Simulation summary

Q: What does r2SCAN+U give for NiCoF6 in P-1?
A: The computed Eg is 1.4 eV.

Task: estimate the r2SCAN result for BaTi2O5 in C2.
Answer: bulk modulus K 132 GPa

Q: What does Boltzmann equation in r2SCAN give for Cs3CuTiSe4 in P2/c (temperature: 300)?
A: The average κL at 300 K (BTE, r2SCAN) is 0.34 W/m·K.

Task: estimate the Boltzmann equation in r2SCAN result for PbGa2O4 in Ama2 (temperature: 300).
Answer: average κL at 300 K (BTE, r2SCAN) 1.24 W/m·K

Q: What does r2SCAN give for GaBN2 in I-42d?
A: The electron effective mass is 0.38 m0.

As measured, AgNO3 (Pbca) has a formation enthalpy of -124.4 kJ/mol (298 K).
Task: estimate the r2SCAN+D4 result for AgNO3 in R3c.
Answer: formation energy from the elements -0.3 eV per atom

Q: What does HSE06 give for Hg3TaOF5 in P1?
A: The computed Eg is 3.1 eV.

When BaO2 (I4/mmm) is measured, the refractive index is 1.85 (at 589 nm, greatest principal value).
Task: estimate the HSE06, of the electrons alone, at long wavelengths result for CaC2-type BaO2.
Answer: refractive index anisotropy (Δn) 0.063 and RI 1.793

Q: What does r2SCAN give for KCd2As2 in I4/mmm?
A: The transport spin polarization (negative if minority spins dominate) is 0.0 %, the smallest unscreened plasma frequency for any polarisation direction is 2.35 eV, the maximum plasma frequency over all directions is 4.01 eV, the electron mean free path–resistivity product λρ_0 is 25.7 10⁻¹⁶ Ω m², the ρλ figure of merit along the optimum axis is 15.2 10⁻¹⁶ Ω m² and the resistivity scaling figure of merit ρ0 × λ (worst axis) is 39.1 10⁻¹⁶ Ω m².

Task: estimate the r2SCAN result for BaIrSi in P2_13.
Answer: mean interband contribution to Im ε between 800 and 2500 nm 15.5, average 700–1350 nm optical absorption per particle volume for a small spherical nanoparticle in water 8.0 μm² per μm³ and average 400–700 nm optical absorption per particle volume for a small spherical nanoparticle in water 15.7 μm² per μm³

Experimentally, CuZn3 (phase not stated) has a formation enthalpy of -33.5 kJ/mol (298 K).
Q: What does r2SCAN give for CuZn3 in P63/mmc?
A: The formation energy from the elements is -0.1 eV per atom.

Q: What does r2SCAN give for Th2CN in P4/mmm?
A: The magnetic moment is 0.0 μB/atom.